Calculated properties

At the HISS level, regular Si–O bond near the interface between amorphous SiO2 and amorphous La2O3 on top of it (2.7 Å into the amorphous SiO2 from interface 1, total charge 0, reaction: among the atoms of Si-O + HF, a step that breaks La-F, La-O, La-O, La-O, La-F, O-Si and O-H and forms La-O, La-O, La-O, La-O, La-H, O-H and Si-F) (remark: one path at one site in one model; a more direct path may be much lower; may include a change elsewhere in the stack; the top is that of the reactants' approach, before the bond breaks; not checked against measurements) shows a forward barrier of 0.98 eV and a reverse barrier of 0.48 eV.

At the DFT (r2SCAN) level, Lomer edge dislocation with an C interstitial in Ge in Fd-3m, no. 227 (Burgers vector 1/2⟨110⟩, line along ⟨110⟩, glide plane (001), core structure: 5/7 ring, one defect per 16.1 Å of line) (remark: the crystal between the cell's cores is strongly sheared) shows a distance from C to its nearest atom (at the core, charge 0) of 1.98 Å, a Löwdin charge of C (at the core, charge 0) of -0.69 e, a distance of its best site from the core's centre (charge 0) of 5.8 Å and an excess Voronoi volume of its best site in the clean core (charge 0) of 1.9 %.

According to HSE06 at r2SCAN's lattice, an interstitial H atom in quartz-type GeO2 (C1 geometry, q = +1) has a bond length H-O (at the defect) of 0.988 Å and a distance H···O (to the nearest acceptor that the defect's H faces) of 2.002 Å.

At the rev-vdW-DF2 level, gaseous MgC4H10O in the saturated vapor over solid Mg4(OiPr)4(Me)4 (P2/c molecular crystal with 2 formula units in the primitive unit cell) (remark: this method missed its lab check on differences between like compounds; melting and decomposition are ignored; this method overstates metal-organics' vapor pressures, on average over tenfold; this functional's sublimation energies depend on the pseudopotentials) shows a mole fraction (at the temperature where the vapor pressure is 1 Torr) of 2.1e-12.